We ran r²SCAN on AlB2-type TaB2 (P6/mmm, No. 191) (on the lattice of MoB2) and found that its elastic constant C13 is 273.0 GPa, its elastic constant C33 is 470.1 GPa, its elastic constant C44 is 245.8 GPa, its Poisson's ratio (Hill average) is 0.251, its longitudinal speed of sound in a polycrystal is 7.217 km/s and its transverse speed of sound in a polycrystal is 4.162 km/s.

We ran r²SCAN on AlIn5P6 (aluminum indium phosphide) (P31m, No. 157) and found that its hole mass (harmonic mean over directions) is 0.262 m_e.

We ran r²SCAN on ordered Cs1.5K0.5PdH2 (Amm2, No. 38) and found that its formation energy is -0.30 eV/atom.

We ran SCC-DFTB+LJ (tight binding) on C10H6S2 (P-1, No. 2) (at 0.5 GPa) (remark: doubtful) and found that its mean electron effective mass is 5.91 m_e.

We ran GLLB-SC on BeZn2Se2Te (P3m1, No. 156) (+2.25% biaxial strain in the (10-10) plane) and found that its hole mass (harmonic mean over directions) is 0.322 m_e.

When Pd7Cu intermetallic (Fm-3m, No. 225) is calculated with r²SCAN, the Poisson's ratio (Hill average) is 0.380, the longitudinal speed of sound in a polycrystal is 4.616 km/s, the transverse speed of sound in a polycrystal is 2.028 km/s and the elastic Debye temperature is 278.9 K.

We ran PBEsol on PdPt2Si4 (palladium platinum silicide) (R-3m, No. 166) (-1.6% biaxial strain in the (0001) plane) and found that its volume is 15.4 Å³/atom.

When HfZrTiO6 (hafnium zirconium titanium oxide) (I4mm, No. 107) is calculated with LDA (remark: doubtful: it includes the strain energy of another functional's geometry), the formation energy is -3.58 eV/atom.